## H2O adsorbed on Mo(110) precovered with 1.1 PhMe per nm², 1.75 nm² cell
optB88-vdW//rev-vdW-DF2 results
remark: the same calculation in rev-vdW-DF2 missed its lab check on clean surfaces; the clean surface's cell may differ in width
change in adsorption energy from the clean surface (positive if weaker): 0.04 eV

## HCHO on the hfac-covered Ir(111) surface (1.9 hfac nm⁻²), 1.61 nm² cell, hfac: hexafluoroacetylacetonate
rev-vdW-DF2 results
remark: this method missed its lab check on clean surfaces; an adsorbed state may be short-lived; the clean surface's cell may differ in width
change in adsorption energy from the clean surface (positive if weaker): 0.03 eV

## AlH₃(N(CH₃)₃) on CoAl(110) (Al/Co termination) pre-covered by 6.6 CO per nm², 0.91 nm² cell
RPBE//rev-vdW-DF2 results
remark: the same calculation in rev-vdW-DF2 missed its lab check on clean surfaces; it may split as it lands
change in adsorption energy from the clean surface (positive if weaker): 1.06 eV

## single H atom on the (110) facet of NiAl terminated by both Al and Ni, precovered with 11.0 H per square nanometre, 1.64 nm² cell
rev-vdW-DF2 results
remark: this method missed its lab check on clean surfaces; the clean surface's cell may differ in width
change in adsorption energy from the clean surface (positive if weaker): 0.30 eV

## SiH₂Cl₂ adsorbate on the Si-terminated (011) surface of IrSi (axis setting b < a < c) precovered with 8.9 Cl atoms per nm², 1.57 nm² cell
optB88-vdW//rev-vdW-DF2 results
remark: the same calculation in rev-vdW-DF2 missed its lab check on clean surfaces; an adsorbed state may be short-lived
change in adsorption energy from the clean surface (positive if weaker): 0.06 eV

## SiH₃CH₃ adsorbed on a NiSi(111) surface terminated by nickel and silicon and already carrying 1.9 cyclopentadienyl ligands per square nanometer, 1.54 nm² cell
RPBE//rev-vdW-DF2 results
remark: the same calculation in rev-vdW-DF2 missed its lab check on clean surfaces; an adsorbed state may be short-lived; the clean surface's cell may differ in width
change in adsorption energy from the clean surface (positive if weaker): -0.05 eV

## WOF3 adsorbed on Si-terminated tetragonal WSi2(112) precovered with 12.9 O per nm², 1.24 nm² cell
r²SCAN+rVV10//rev-vdW-DF2 results
remark: the same calculation in rev-vdW-DF2 missed its lab check on clean surfaces; the surface itself rearranges; the layer rearranges into a higher form than its reference, and a lower one may exist; an adsorbed state may be short-lived; may include a further rebuilding of the surface
change in adsorption energy from the clean surface (positive if weaker): 0.79 eV

## SiHI₂ adsorbed on Si-terminated RhSi(011) (MnP type, axes b < a < c) carrying 8.8 preadsorbed Cl per nm², 1.58 nm² cell
RPBE//rev-vdW-DF2 results
remark: the same calculation in rev-vdW-DF2 missed its lab check on clean surfaces; an adsorbed state may be short-lived
change in adsorption energy from the clean surface (positive if weaker): 1.62 eV

## CH₂/Ru(0001) precovered with dmpd at a density of 1.3 nm⁻², 1.59 nm² cell, dmpd: 2,4-dimethylpentadienyl
RPBE//rev-vdW-DF2 results
remark: the same calculation in rev-vdW-DF2 missed its lab check on clean surfaces; the clean surface's cell may differ in width
change in adsorption energy from the clean surface (positive if weaker): 0.04 eV

## O2 adsorbed on Rh(211) precovered with 5.6 Cl per nm², 1.07 nm² cell
RPBE//rev-vdW-DF2 results
remark: the same calculation in rev-vdW-DF2 missed its lab check on clean surfaces; an adsorbed state may be short-lived; it may split as it lands
change in adsorption energy from the clean surface (positive if weaker): 1.53 eV

## SiH₂I₂(ads) on TiSi₂(111) (C54 phase, Si-terminated, precovered with CH₃CH(CH₃)O at 4.4 × 10¹⁴ cm⁻²), 1.36 nm² cell
r²SCAN+rVV10//rev-vdW-DF2 results
remark: the same calculation in rev-vdW-DF2 missed its lab check on clean surfaces; the surface itself rearranges; the layer rearranges into a lower form than its reference; an adsorbed state may be short-lived; a pose with a barely broken bond is lower; it may split as it lands; the search may have missed a lower arrangement of the layer; it binds differently on the clean surface
change in adsorption energy from the clean surface (positive if weaker): 0.14 eV

## Al(CH₃)₂Cl adsorbed on the CH₃CH(CH₃)O-precovered Al-terminated Al₃Ti(110) surface (3.6 CH₃CH(CH₃)O/nm²), 1.4 nm² cell
optB88-vdW//rev-vdW-DF2 results
remark: the same calculation in rev-vdW-DF2 missed its lab check on clean surfaces; the layer rearranges into a higher form than its reference, and a lower one may exist; an adsorbed state may be short-lived; an adsorbate has partly split; it binds differently on the clean surface
change in adsorption energy from the clean surface (positive if weaker): -0.12 eV

## Al(CH₃)₃ on the Al-terminated (100) surface of RuAl precovered with 13.0 F/nm², 1.07 nm² cell
RPBE//rev-vdW-DF2 results
remark: the same calculation in rev-vdW-DF2 missed its lab check on clean surfaces; the surface itself rearranges; the layer rearranges into a higher form than its reference, and a lower one may exist; it binds differently on the clean surface
change in adsorption energy from the clean surface (positive if weaker): 0.66 eV

## TaCl₅ adsorbed on the N(CH₃)₂-precovered Si-terminated TaSi₂(101̄2) surface (3.9 N(CH₃)₂/nm²), 1.53 nm² cell
RPBE//rev-vdW-DF2 results
remark: the same calculation in rev-vdW-DF2 missed its lab check on clean surfaces; it binds differently on the clean surface
change in adsorption energy from the clean surface (positive if weaker): 0.39 eV

## SiH₃Cl/CoSi(100) (Co/Si termination, acac precoverage 2.6 × 10¹⁴ cm⁻²), 1.56 nm² cell, acac: acetylacetonate
r²SCAN+rVV10//rev-vdW-DF2 results
remark: the same calculation in rev-vdW-DF2 missed its lab check on clean surfaces; it may split as it lands; the slab's lower magnetic state isn't used; the clean surface's cell may differ in width
change in adsorption energy from the clean surface (positive if weaker): 1.08 eV

## Mo(CO)₆ on the Si-terminated tetragonal MoSi₂(112) surface at an initial I coverage of 4.8 atoms/nm², 1.65 nm² cell
rev-vdW-DF2 results
remark: this method missed its lab check on clean surfaces; an adsorbed state may be short-lived; it binds differently on the clean surface
change in adsorption energy from the clean surface (positive if weaker): 0.17 eV

## Cu(hfac)(cod) adsorbed on Al-terminated θ-CuAl2(001) precovered with 13.7 H per nm², 1.83 nm² cell, cod: 1,5-cyclooctadiene, hfac: hexafluoroacetylacetonate
rev-vdW-DF2 results
remark: this method missed its lab check on clean surfaces; the surface itself rearranges; the layer rearranges into a higher form than its reference, and a lower one may exist; an adsorbed state may be short-lived; it may split as it lands; a bond is so stretched that an adsorbate may be little more than its pieces; may include a further rebuilding of the surface; it binds differently on the clean surface
change in adsorption energy from the clean surface (positive if weaker): 0.03 eV

## SiH2Cl2 adsorbed on Ni-terminated δ-Ni2Si(100) (axes b < a < c) precovered with 22.9 Ni per nm², 1.05 nm² cell
optB88-vdW//rev-vdW-DF2 results
remark: the same calculation in rev-vdW-DF2 missed its lab check on clean surfaces; an adsorbed state may be short-lived; it may split as it lands; it binds differently on the clean surface
change in adsorption energy from the clean surface (positive if weaker): 0.71 eV

## AlI₃(ads) on (Al,Ir)-terminated IrAl(110) with CH₂CHCH₂(ads) already present at 2.9 nm⁻², 1.02 nm² cell
RPBE//rev-vdW-DF2 results
remark: the same calculation in rev-vdW-DF2 missed its lab check on clean surfaces; it may split as it lands
change in adsorption energy from the clean surface (positive if weaker): 1.34 eV

## H₂ on Si-terminated Mo₃Si(110) with 14.8 preadsorbed Si atoms per nm², 1.35 nm² cell
RPBE//rev-vdW-DF2 results
remark: the same calculation in rev-vdW-DF2 missed its lab check on clean surfaces; the layer has a lower arrangement that the search missed; it binds differently on the clean surface
change in adsorption energy from the clean surface (positive if weaker): 0.18 eV

## TaCl₅ adsorbed on the C₂H₅-precovered Al-terminated Al₃Ta(110) surface (5.0 C₂H₅/nm²), 1.4 nm² cell
optB88-vdW//rev-vdW-DF2 results
remark: the same calculation in rev-vdW-DF2 missed its lab check on clean surfaces; it binds differently on the clean surface
change in adsorption energy from the clean surface (positive if weaker): 1.74 eV

## SiH3SiH2 adsorbed on Ru/Si-terminated CsCl-type RuSi(110) precovered with 3.1 PF3 per nm², 0.97 nm² cell
optB88-vdW//rev-vdW-DF2 results
remark: the same calculation in rev-vdW-DF2 missed its lab check on clean surfaces; an adsorbate has partly split; a bond is so stretched that an adsorbate may be little more than its pieces; an adsorbed state may be short-lived
change in adsorption energy from the clean surface (positive if weaker): 0.34 eV

## SiH₂I₂ adsorbed on the CH₃-precovered Si-terminated NbSi₂(101̄2) surface (7.8 CH₃/nm²), 1.53 nm² cell
r²SCAN+rVV10//rev-vdW-DF2 results
remark: the same calculation in rev-vdW-DF2 missed its lab check on clean surfaces; the surface itself rearranges; an adsorbed state may be short-lived; it may split as it lands; an adsorbate has partly split; may include a further rebuilding of the surface; it binds differently on the clean surface
change in adsorption energy from the clean surface (positive if weaker): 1.22 eV

## Sc(N(CH3)2)3 adsorbed on Al/Sc-terminated Al3Sc(111) precovered with 6.9 CH3 per nm², 2.03 nm² cell
RPBE//rev-vdW-DF2 results
remark: the same calculation in rev-vdW-DF2 missed its lab check on clean surfaces; it binds differently on the clean surface
change in adsorption energy from the clean surface (positive if weaker): 0.99 eV